Calculated properties

formula	symmetry	case	functional	remark	result
Al3 In1 P4	P-43m, #215	interstitial K atom, ordered phase of the alloy	r2SCAN	-	Q_Bader(K), q = +1 0.59 e
amorphous Si3N4 with NH2 and NH surface densities of 4.3 and 4.3 nm⁻², respectively	-	C atom (in C11H20O2; bonded to 4 C; C-C 1.53 to 1.57 Å) of reacted 2,2,6,6-tetramethyl-3,5-heptanedione (enol) (inserted into a surface Si-N bond), θ = 0.43 nm⁻²	r2SCAN ΔSCF on r2SCAN+rVV10 geometries	not checked against measurements; one small patch, and a learned potential made the glass; the surface is metastable, as it has a lower form; other products may be lower	core-level C 1s binding-energy shift (relative to C bonded to 4 C in gaseous Hthd, 1.53, 1.53, 1.54 and 1.54 Å from its heavy neighbours) -1.70 eV; initial-state part of the C 1s shift (relative to C bonded to 4 C in gaseous Hthd, 1.53, 1.53, 1.54 and 1.54 Å from its heavy neighbours) -0.69 eV; final-state (screening) part of the C 1s shift (relative to C bonded to 4 C in gaseous Hthd, 1.53, 1.53, 1.54 and 1.54 Å from its heavy neighbours) -1.01 eV
amorphous 1:3:2 indium-gallium-zinc oxide	-	Ga atom (bonded to 4 O at 1.83 to 1.94 Å), undefected host, quenched structure no. 8	LAK on r2SCAN geometries	such values missed their lab check; a learned potential made the glass	⁷¹Ga C_Q -26.7 MHz
m-HfO2	-	S dopant on an O site next to an interstitial Cu atom, charge +2, spin 1/2, on the O site with 3 Hf at a mean 2.08 Å, about C1 symmetry, nucleus: Hf with 7 O at 2.04 to 2.20 Å, 3.0 Å from the atom with the most spin	DD-PBE0 on HSE06 geometries	hardly checked against measurements for such a metal; the isotropic part lacks core polarization	isotropic component of the ¹⁷⁷Hf hyperfine tensor -3.42 MHz; ¹⁷⁷Hf anisotropic hyperfine parameter b (A∥ = a + 2b) 0.29 MHz
gas-phase process SnCl4(PH3)⁻ → SnCl4⁻ + PH3 (parent anion made up of loosely bound fragments)	-	-	ωB97M-V//ωB97X-D3(BJ)	not checked against measurements	0 K dissociation energy 0.14 eV
OsAl	Pm-3m	Ar trapped at a vacancy of Os	PBEsol on rescaled r2SCAN geometries	not checked against measurements; the small cell strains the interstitial, raising its energy	common logarithm of the vacancy content per matrix atom that puts half of the Ar in Ar–vacancy complexes at 100 °C -87.2; common logarithm of the vacancy content per matrix atom that puts half of the Ar in Ar–vacancy complexes at 400 °C -48.3; common logarithm of the vacancy content per matrix atom that puts half of the Ar in Ar–vacancy complexes at 800 °C -30.2
indium gallium oxide (amorphous, 1 In per 1 Ga)	-	O atom (of a hydroxyl; neighbours In at 2.16 Å (which has 5 O), In at 2.36 Å (6 O); H at 0.976 Å; 0.98 Å from the defect) at interstitial H (charge +1; as a hydroxyl; nearest metals In at 2.6 Å, In at 2.6 Å, In at 3.0 Å, In at 3.4 Å and In at 3.4 Å)	HSE06 on r2SCAN geometries	such values missed their lab check; a learned potential made the glass	¹⁷O quadrupolar coupling constant C_Q -6.32 MHz; EFG asymmetry parameter η 0.65
bare m-ZrO2(001) surface	-	etch step *OH + *OH → *O + H2O(g) (H2O forming from OH and a neighbouring OH; once the site has reacted with 2 HBr), 1.07 nm² slab cell	ωB97M-V//r2SCAN+rVV10	not checked against measurements; a higher saddle may lie on the way; the initial surface may have a lower form; the saddle covers only a later part of the step; the surface is metastable, as it has a lower form	forward activation energy, relative to the initial state (IS) 0.37 eV; overall activation barrier including product desorption (maximum energy increase from any state to a subsequent one) 1.57 eV
atomic Cl on CH2CHCH2-precovered (3.4 nm⁻²) Co/Si-terminated CoSi(100)	-	slab cell with a surface area of 1.17 nm²	r2SCAN+rVV10//rev-vdW-DF2	the same calculation in rev-vdW-DF2 missed its lab check on clean surfaces; the slab's lower magnetic state isn't used	adsorbate binding energy (negative = attractive) -3.50 eV; ΔΔE_ads vs. clean surface (positive = weaker binding) 0.05 eV
In2O3 (amorphous)	-	O atom (of a hydroxyl; neighbours In at 2.17 Å (which has 4 O), In at 2.19 Å (6 O); H at 0.975 Å; 0.97 Å from the defect) at interstitial H (charge -1; as a hydroxyl; nearest metals In at 2.5 Å, In at 2.6 Å, In at 2.7 Å, In at 2.9 Å and In at 3.0 Å)	HSE06 ΔSCF on r2SCAN geometries	a learned potential made the glass; it may ionize in a larger cell; metals trap two of the electrons, and in HSE06 such forms are almost never as stable as charge +1; without the cell's charged background, about 0.2 eV higher per unit of positive charge	O 1s core-level binding energy shift relative to the O average in the defect-free film 1.36 eV
gaseous MnOBr	-	name: bromooxomanganese	binary-encounter-Bethe (BEB) theory on Hartree-Fock orbitals with an ωB97M-V threshold	not checked against measurements; its ionization threshold is unsure; spin-contaminated	total electron-impact ionization cross section at 12 eV 0.278 Å²
amorphous 2:1:1 indium-gallium-zinc oxide	-	O atom (bonded to 3 In and 1 Ga at 1.92 to 2.39 Å), undefected host, quenched structure no. 8	LAK on r2SCAN geometries	such values missed their lab check; a learned potential made the glass	¹⁷O quadrupolar coupling constant C_Q 2.48 MHz
β-Ga2O3 (C2/m) with Se on 1.11% of the O sites (6.3×10²⁰ cm⁻³)	-	periodic array of neutral dopants, site beside 3 Ga (1 of them tetrahedral), at the undoped r2SCAN lattice, no spin-orbit coupling	LAK on r2SCAN geometries	not checked against measurements	calculated Ē(Se p, gap) − EV 0.65 eV; calculated lower edge of the Se p gap level relative to the VBM 0.54 eV; calculated upper bound of the Se p-derived gap state, referenced to the valence band edge 0.75 eV; occupied fraction of the Se p-like level inside the energy gap 100 %; Se character of the Se p-like in-gap state 35 %
amorphous phase of La2O3	-	reaction La-O + NH3 → La-NH2 + H-O of one molecule with one La-O bond, one typical reaction site, bond length 2.46 Å, first shell of the attacked La: 7 O, of the leaving O: 4 La at 104°, 106° and 135° to the bond	PBE0-D3(BJ) on r2SCAN+rVV10 geometries	the same calculation in r2SCAN+rVV10 missed its lab check on reaction energies; a learned potential made the glass; other bonds change too; the search is unsure in glasses with a metal; the attacked bond doesn't fully break; includes a lasting rearrangement of the glass	E(product) − E(empty glass) − E(free molecule) 0.14 eV
O vacancy close to the o-Hf0.5Zr0.5O2(100)/a-Al2O3 heterointerface	-	d = 2.1 Å from interface 2 into the orthorhombic Hf0.5Zr0.5O2 layer, nearest neighbours 1 Hf, 2 Zr	HSE06	one site in one model; a metastable level; this method missed its lab check	ε(-1/-2) − E_VBM, a-Al2O3 4.53 eV; CTL (-1/-2) depth below the a-Al2O3 CBM 0.91 eV
diamond (C)	-	Be substitutional next to a S substitutional, global-minimum configuration found for each charge state	HSE06	-	CTL (0/-1) referenced to the valence band edge, cell volume changed hydrostatically by -1.5% 5.107 eV; CTL (0/-1) referenced to the valence band edge, cell volume changed hydrostatically by +1.5% 5.022 eV; Ev-referenced 0/-1 charge-state transition energy at -2% biaxial strain in the (001) plane, most favourable orientation 4.877 eV; Ev-referenced 0/-1 charge-state transition energy at +2% biaxial strain in the (001) plane, most favourable orientation 4.419 eV; ε(0/-1) − E_VBM for the lowest-energy orientation under [110] uniaxial stress at -1% strain 5.009 eV; ε(0/-1) − E_VBM for the lowest-energy orientation under [110] uniaxial stress at +1% strain 4.801 eV
amorphous phase of GeS2	-	one HF molecule	r2SCAN+rVV10	not checked against measurements; a learned potential made the glass	incorporation energy at the lowest-energy site (relative to the isolated gas species, negative if bound, median of 5 supercells) -0.49 eV; energy of solution from the free gas into the most stable site, zero-point energy included (negative if bound, median of 5 simulation cells) -0.44 eV
bulk ZnTe (F-43m) in which Br substitutes for 6.25% of the Te (N_Br = 1.1×10²¹ cm⁻³)	-	neutral dopant repeated periodically, cell clamped at the dopant-free r2SCAN+rVV10 lattice, SO coupling ignored	r2SCAN	not checked against measurements	scattering potential of the dopant for conduction electrons (product of cell volume and r.m.s. matrix element, wave vector change 1.03 Å⁻¹, 0.39 eV from the band edge) 86 eV Å³
amorphous In-Zn oxide (In:Zn = 1:1)	-	In atom (bonded to 6 O; 3.83 Å from the defect) at an O vacancy with one H 2.3 Å away (charge -1; as H on metal; the missing O was bonded to 1 In and 3 Zn; the metals nearest to the vacant site are In at 1.5 Å, Zn at 1.7 Å, Zn at 1.9 Å, Zn at 2.4 Å and Zn at 3.4 Å)	LAK on r2SCAN geometries	such values missed their lab check, which had only other elements; a learned potential made the glass; it may ionize in a larger cell; metals trap two of the electrons, and in HSE06 such forms are almost never as stable as charge +1	¹¹⁵In C_Q 190 MHz
Ru2Al3	I4/mmm	B migration by the interstitial mechanism, at the highest saddle for diffusion within the (001) plane, B next to 2 Ru and 3 Al, host Al displaced off the lattice sites	r2SCAN	-	nearest B–Ru separation 1.93 Å; nearest B–Al separation 1.96 Å; distance from B to the nearest ideal Al lattice site (vacant) 1.25 Å; jump length of B 2.18 Å
SiO2/Si0.75Ge0.25(001) strained to Si	-	Si atom (bonded to 4 Si at 2.35 to 2.37 Å; 2.4 Å from the defect's centre; 2.0 Å into the Si0.75Ge0.25 from the interface) at a Si vacancy (charge -1; spin moment 1 μB; 3.4 Å into the Si0.75Ge0.25 from the interface) in a stack	PBEsol ΔSCF on HSE06 geometries	atoms' shifts narrowly missed their lab check; one small model of the interface; the alloy is an ordered stand-in; the mean of any spin-split line; atoms move off their sites; a bond of the stack has broken; the defect has rebonded away from its first site; the frozen core made Si's shifts 12% too large in test molecules	shift in the silicon 2p core-electron binding energy from its mean inside the pristine Si0.75Ge0.25 -0.59 eV
rhombohedral Bi2Te3	-	Fe dopant on a Bi site	r2SCAN+rVV10 with HSE06 band edges	not converged with the cell's size; this method missed its lab check on levels	zero-phonon line for electron capture in charge state 0 0.44 eV; Franck–Condon shift for electron capture at charge 0 0.18 eV; average phonon energy ⟨ħω⟩ for electron trapping at a defect of charge 0 10 meV; lower bound on the Huang–Rhys factor S for electron capture in charge state 0 18.1; configuration-coordinate crossing-point barrier for electron capture by the 0 charge state 0.09 eV; PL FWHM (300 K, electron capture, initial charge 0) 0.23 eV
clean NiSi(010) surface (indexed in Pnma with b as the shortest axis)	-	N atom (bonded to 2 C and Hf, and to Si of the surface; one of 2 alike) of intact adsorbed Hf(NEtMe)4, θ = 0.44 nm⁻²	r2SCAN ΔSCF on r2SCAN+rVV10 geometries	its lab check passed, but had no case like this; the thin slab distorts; the surface is metastable, as it has a lower form	N 1s binding energy (referenced to the Fermi level, calibrated to one measured line) 399.44 eV
dimerized Si(100) (2×1) with a monolayer of Br, one on each dimer atom	-	O atom (in Cl2MoO2; bonded to Mo) of reacted MoO2Cl2 (turned into BrCl2MoO2 (with Br from the slab, on Si)), θ = 0.85 nm⁻²	r2SCAN on r2SCAN+rVV10 geometries	other products may be lower; less sure, as electrons probably drifted into a level that the hole pulls down	Bader charge of O with the core hole (hole charge included) -0.49 e; adsorbate's uptake of Bader electrons in response to core ionisation (overstates the charge transfer) 0.63
surface obtained from bare a-InGaZnO4 by exchanging 6.0 O per nm² for 2 Cl apiece	-	removal of one surface atom as GaCl3(g), 1.16 nm² slab cell	rev-vdW-DF2//r2SCAN+rVV10	not checked against measurements; a rebuilt layer, which a real surface needn't reach; an upper bound; one patch of a glass that a learned potential made	removal energy at the easiest site found, with any ligands taken from the surface 0.68 eV
zincblende GaAs	-	N dopant on an As site next to a Si dopant on a Ga site, global-minimum configuration found for each charge state	r2SCAN	-	lowest eigenvalue of the elastic dipole tensor in charge state -1, with the Fermi level at the VBM (positive for lattice expansion) -19.4 eV; intermediate principal value of the elastic dipole tensor (positive = expansive) for charge state -1, Fermi level at the VBM -15.0 eV; largest elastic dipole eigenvalue at charge -1, Fermi energy at the valence-band maximum (positive if the lattice expands) 1.6 eV
cubic Y2O3	Ia-3, #206	Bi dopant on an Y site, charge -1, spin 1/2, on the Y site with 6 O at a mean 2.28 Å, about C3 symmetry, nucleus: O with 4 Y at 2.25 to 2.33 Å, 4.44 Å from the atom with the most spin, mean of 3 alike	r2SCAN on HSE06 geometries	this charge is never the stable one; in a test radical the isotropic part was over 25% off the all-electron value	¹⁷O isotropic hyperfine coupling constant -1.00 MHz; A_dip(¹⁷O) (A∥ = A_iso + 2A_dip) -0.28 MHz
pristine p(2×2)-reconstructed Si0.5Ge0.5(100) slab with tilted dimers after H adsorption at 1.6 per nm²	-	1.23 nm² slab cell	r2SCAN+rVV10	one random arrangement of the alloy	mean QTAIM (Bader) atomic charge in the starting surface, surface Si subsequently bonded to 1 added H 0.02 e; ⟨q_Bader⟩ after modification, surface Si coordinated by 1 added H 0.83 e; pre-modification mean length of intact back-bonds to Ge and Si at surface Si sites that receive 1 added H 2.379 Å; average intact back-bond distance to Ge and Si on the modified surface, for surface Si coordinated by 1 added H 2.398 Å
outward diffusion of hydrogen at the Si-terminated hexagonal MoSi2(10-11) surface	-	9.8 hydrogen atoms per square nanometre adsorbed (7 per cell), the most weakly bound one diffusing from its most stable site between 2.15 and 4.3 Å deep to its most stable site up to 2.15 Å deep, the others staying on the surface, tunnelling not included	rev-vdW-DF2 + harmonic transition-state theory	not checked against measurements	common logarithm of the first-order rate constant (s⁻¹) at 200 °C 9.0; common logarithm of the first-order rate constant (s⁻¹) at 300 °C 9.8; common logarithm of the first-order rate constant (s⁻¹) at 400 °C 10.3
GaN:Zr (P63mc, [Zr] = 1.2×10²¹ cm⁻³, 2.78% of Ga sites)	-	periodically repeated neutral dopants, lattice constants fixed at the undoped r2SCAN values, no SOC	r2SCAN	not checked against measurements	valence-band shift ΔEv relative to the undoped crystal, aligned at the host cores -0.072 eV; spectral weight retained by the valence band edge 92 %; Zr share of the VB edge 0.3 %; shift of the conduction band minimum on doping, referenced to the host atomic cores -0.009 eV; CBM spectral weight 97 %; Zr character at the bottom of the conduction band 0.5 %
a rearranged form of α-cristobalite SiO2(101) with NH2, after replacing 3.7 NH2 per nm² by F	-	1.63 nm² cell	r2SCAN+rVV10	the surface is metastable, as it has a lower form	mean QTAIM (Bader) atomic charge in the starting surface, surface Si subsequently bonded to 1 added F 3.33 e; ⟨q_Bader⟩ after modification, surface Si coordinated by 1 added F 3.37 e; starting mean length of the surviving Si–O back bonds at surface Si to which 1 added F will be bonded 1.623 Å; mean bond distance from surface Si carrying 1 added F to its back-bonded O neighbors, intact bonds, after modification 1.609 Å
amorphous In-Ga-Zn oxide (In:Ga:Zn = 2:1:3)	-	O atom (bonded to 1 In and 3 Zn; 3.11 Å from the defect) at an O vacancy holding one H (charge +1; as H on metal; the missing O was bonded to 1 In, 1 Ga and 1 Zn; nearest metals Zn at 1.9 Å, In at 2.2 Å, In at 3.0 Å, Zn at 3.1 Å and Zn at 3.1 Å)	r2SCAN	such values missed their lab check; a learned potential made the glass; includes a lasting rearrangement of the glass; the sign means little, as η is near 1	¹⁷O quadrupolar coupling constant C_Q 1.79 MHz; EFG asymmetry parameter η 0.99